First-principles data

Crystal; Symmetry; Case; Method; Curie temperature by linear response [K]; experiment
Fe6AlGe; P4/mmm; transition: Curie; r2SCAN linear response, Monte Carlo; 1289; -
FeNi4; Cmmm; transition: Curie; r2SCAN linear response, Monte Carlo; 1481; FeNi4 (cubic, Fm-3m): Curie temperature = 815 K